First-principles data

We ran GFN1-xTB (tight binding) on Al<sub>5</sub>GaP<sub>4</sub>As<sub>2</sub> (No. 8) (+2% biaxial strain in the (001) plane, other dimensions held) and found that its strain energy is 8.006 meV per atom and its mean in-plane normal stress in the tension-positive convention is 2.803 GPa.
We ran PBEsol on In3PAs2 (Imm2) (+0.8% biaxial strain in the (001) plane) and found that its strain energy is 0.757 meV per atom and its mean in-plane normal stress in the tension-positive convention is 0.572 GPa.
When CuBaO<sub>2</sub> (No. 65) (+0.8% uniaxial strain along [010]) is calculated with HSE12s, the strain energy is 0.728 meV per atom and the σ<sub>uniaxial</sub> (tensile > 0) is 1.923 GPa.
We ran r²SCAN on Al<sub>4</sub>In<sub>2</sub>P<sub>3</sub>Sb<sub>3</sub> (No. 156) (-1% biaxial strain in the (0001) plane) and found that its strain energy is 2.257 meV per atom and its mean in-plane normal stress in the tension-positive convention is -1.381 GPa.
When AlYO<sub>3</sub> (No. 62) (+3% biaxial strain in the (100) plane, other dimensions held) is calculated with PET-OMat-S (machine-learned potential), the strain energy is 25.25 meV per atom and the mean in-plane normal stress in the tension-positive convention is 12.02 GPa.
When AlGa<sub>4</sub>BAs<sub>6</sub> (No. 156) (+2% biaxial strain in the (11-20) plane) is calculated with PBEsol, the strain energy is 8.143 meV per atom and the mean in-plane normal stress in the tension-positive convention is 3.021 GPa.
We ran SOGGA on Ge<sub>4</sub>Sn<sub>4</sub>S<sub>2</sub>Te<sub>5</sub>Se (No. 10) (-1.5% biaxial strain in the (001) plane) and found that its strain energy is 3.081 meV per atom and its mean in-plane normal stress in the tension-positive convention is -1.266 GPa.
When Ta<sub>2</sub>TiHfSi<sub>8</sub> (No. 3) (+2.25% shear strain between [001] and [010]) is calculated with PET-OMat-S (machine-learned potential), the strain energy is 2.148 meV per atom and the shear stress τ is 2.051 GPa.
When AlLaTeSe (No. 6) (-1.5% uniaxial strain along [010]) is calculated with r²SCAN, the strain energy is 1.423 meV per atom and the σ<sub>uniaxial</sub> (tensile > 0) is -1.087 GPa.
When Ga<sub>2</sub>Hf<sub>3</sub> (No. 127) (+1% biaxial strain in the (001) plane) is calculated with PET-OMAD-S (machine-learned potential), the strain energy is 1.987 meV per atom and the mean in-plane normal stress in the tension-positive convention is 1.743 GPa.
When TiZr<sub>3</sub>Se<sub>4</sub> (No. 43) (-0.8% biaxial strain in the (100) plane) is calculated with PET-OMAD-S (machine-learned potential), the strain energy is 1.746 meV per atom and the mean in-plane normal stress in the tension-positive convention is -1.832 GPa.
We ran PET-OMAD-S (machine-learned potential) on Ti4NiRh (P4/mmm) (-2% biaxial strain in the (001) plane) and found that its strain energy is 6.783 meV per atom and its mean in-plane normal stress in the tension-positive convention is -3.507 GPa.
When La4Ti3O12 (R-3) (+1.8% shear strain between [11-20] and [1-100]) is calculated with MACE-MPA-0+D3(BJ) (machine-learned potential), the strain energy is 1.061 meV per atom and the shear stress τ is 1.543 GPa.
When Zn<sub>4</sub>CdSe<sub>4</sub>Te (No. 160) (-1% biaxial strain in the (0001) plane) is calculated with Stillinger-Weber (force field), the strain energy is 2.304 meV per atom and the mean in-plane normal stress in the tension-positive convention is -1.498 GPa.
We ran r²SCAN on AuCuCs<sub>2</sub>Cl<sub>2</sub>Br<sub>4</sub> (No. 139) (-3% uniaxial strain along [100]) and found that its strain energy is 2.087 meV per atom and its σ<sub>uniaxial</sub> (tensile > 0) is -0.712 GPa.
When B1 YN (-0.75% uniaxial strain along [001]) is calculated with MS2, the strain energy is 0.906 meV per atom and the σ<sub>uniaxial</sub> (tensile > 0) is -2.376 GPa.
When Al5GaN5As (P1) (+2.4% biaxial strain in the (001) plane) is calculated with PBEsol, the strain energy is 11.58 meV per atom and the mean in-plane normal stress in the tension-positive convention is 6.191 GPa.
When Sn<sub>2</sub>Ge<sub>2</sub>Si<sub>3</sub> (No. 160) (+1.6% biaxial strain in the (0001) plane, other dimensions held) is calculated with PBEsol, the strain energy is 5.575 meV per atom and the mean in-plane normal stress in the tension-positive convention is 2.348 GPa.
We ran PET-OMat-S+D3(BJ) (machine-learned potential) on Al<sub>2</sub>GaAs<sub>3</sub> (No. 156) (+2.4% biaxial strain in the (0001) plane) and found that its strain energy is 12.68 meV per atom and its mean in-plane normal stress in the tension-positive convention is 3.553 GPa.
When AgTeS<sub>2</sub> (No. 31) (-1% biaxial strain in the (010) plane) is calculated with r²SCAN, the strain energy is 0.747 meV per atom and the mean in-plane normal stress in the tension-positive convention is -0.478 GPa.
We ran EAM (force field) on CuCo<sub>9</sub>WTi (No. 160) (-0.75% uniaxial strain along [1-100]) and found that its strain energy is -0.013 meV per atom and its σ<sub>uniaxial</sub> (tensile > 0) is 0.061 GPa.
We ran r2SCAN+D3(BJ) on Hf2TiS4Se2 (Cm) (+1% biaxial strain in the (001) plane, other dimensions held) and found that its strain energy is 2.096 meV per atom and its mean in-plane normal stress in the tension-positive convention is 1.660 GPa.
We ran PBEsol on NbZnLaBaO<sub>6</sub> (No. 1) (-1% uniaxial strain along [001]) and found that its strain energy is 0.753 meV per atom and its σ<sub>uniaxial</sub> (tensile > 0) is -1.769 GPa.
We ran r²SCAN on LaPtSbO6 (P312) (-2.4% biaxial strain in the (10-10) plane) and found that its strain energy is 10.39 meV per atom and its mean in-plane normal stress in the tension-positive convention is -4.729 GPa.
We ran rVV10 on SiSe<sub>2</sub> (No. 164) (+1.5% biaxial strain in the (0001) plane) and found that its strain energy is 4.900 meV per atom and its mean in-plane normal stress in the tension-positive convention is 2.320 GPa.
When Sn<sub>3</sub>ZrSe<sub>8</sub> (No. 164) (+3.38% shear strain between [11-20] and [0001]) is calculated with rev-vdW-DF2, the strain energy is 0.823 meV per atom and the shear stress τ is 0.316 GPa.
We ran PET-MAD-S 1.6 (machine-learned potential) on ZrHf<sub>4</sub>N<sub>4</sub> (No. 87) (-1% biaxial strain in the (001) plane) and found that its strain energy is 4.216 meV per atom and its mean in-plane normal stress in the tension-positive convention is -5.295 GPa.
When Bi<sub>2</sub>Sb<sub>4</sub>SeTe<sub>8</sub> (No. 156) (+6.75% shear strain between [1-100] and [11-20]) is calculated with rev-vdW-DF2, the strain energy is 12.28 meV per atom and the shear stress τ is 1.776 GPa.
When CaInF6 (Fm-3m) (-3% biaxial strain in the (001) plane) is calculated with MACE-MPA-0 (machine-learned potential), the strain energy is 7.353 meV per atom and the mean in-plane normal stress in the tension-positive convention is -2.114 GPa.
We ran PBEsol on Ag5PO4F2 (Amm2) (-1.5% uniaxial strain along [100]) and found that its strain energy is 0.683 meV per atom and its σ<sub>uniaxial</sub> (tensile > 0) is -1.096 GPa.
We ran r²SCAN on cubic perovskite TaKO<sub>3</sub> (-1% biaxial strain in the (110) plane) and found that its strain energy is 3.676 meV per atom and its mean in-plane normal stress in the tension-positive convention is -4.400 GPa.
We ran PET-MAD-S 1.6 (machine-learned potential) on Ag<sub>2</sub>CaGeS<sub>4</sub> (No. 121) (-1.5% uniaxial strain along [001]) and found that its strain energy is 0.874 meV per atom and its σ<sub>uniaxial</sub> (tensile > 0) is -0.872 GPa.